Simulation summary

## Hf2Ta4Rh5Ir2Sb7 [P1], (010) surface plane
r2SCAN results
remark: may be polar
E_surf: 1.68 J m-2